formula	symmetry	theory	volumetric mass density [g cm⁻³]	average nearest-neighbor distance [Å]	lattice parameter a [Å]	unit-cell parameter b [Å]	c-axis length [Å]	lattice parameter β (conventional cell) [°]
K$_{2}$AgAsSeS$_{3}$	Cm	DFT (PBEsol)	3.430	2.479	7.935	7.935	7.000	106.7